compound; symmetry; system; theory; remark; top optical phonon [cm⁻¹]
W₃Te₄; P6₃/m; ε_[11̄00] = -1.5%, uniaxial; r²SCAN; without LO-TO splitting; 207